Simulation summary

Formula; Case; Theory; Remark; Result
an isolated pair of neutral Si and Mo atoms; lowest electronic state found, relative to the separate atoms; scalar-relativistic MP2; not checked against measurements; "E_int at R = 0.6 Å 636.7 eV; E_int at R = 0.7 Å 390.9 eV; E_int at R = 0.8 Å 251.1 eV; E_int at R = 0.9 Å 162.5 eV; E_int at R = 1 Å 103.9 eV; E_int at R = 1.1 Å 66.16 eV"
two-atom system of uncharged As and Lu in free space; lowest electronic state found, relative to the separate atoms; scalar-relativistic PBE0; not checked against measurements; "E_int at R = 0.8 Å 473.2 eV; E_int at R = 0.9 Å 289.7 eV; E_int at R = 1 Å 182.3 eV; E_int at R = 1.1 Å 115.7 eV; E_int at R = 1.2 Å 74.11 eV; E_int at R = 1.3 Å 47.49 eV"
two-atom system of uncharged As and Bi in free space; lowest electronic state found, relative to the separate atoms; scalar-relativistic MP2; "not checked against measurements; lacks spin-orbit coupling, which matters here"; "E_int at R = 1.1 Å 149.7 eV; E_int at R = 1.2 Å 96.12 eV; E_int at R = 1.3 Å 62.21 eV; E_int at R = 1.4 Å 40.14 eV; E_int at R = 1.5 Å 25.44 eV; E_int at R = 1.6 Å 15.51 eV"
two-atom system of uncharged Xe and Ir in free space; lowest electronic state found, relative to the separate atoms; scalar-relativistic ωB97M-V; not checked against measurements; "E_int at R = 0.4 Å 8804.0 eV; E_int at R = 0.45 Å 6128.5 eV; E_int at R = 0.5 Å 4421.7 eV; E_int at R = 0.6 Å 2467.7 eV; E_int at R = 0.7 Å 1427.0 eV; E_int at R = 0.8 Å 852.1 eV"